DFT results

According to MACE-MPA-0 (machine-learned potential), tetragonal AuPO4 (space group I-4) has a B0 of 51 GPa. According to HSE06, a (101)-oriented slab of Nb-Ga compound Nb5Ga3 (approximately 11 Å thick, with Hf on the outermost Nb sites) has a theoretical energy gap of 0.00 eV.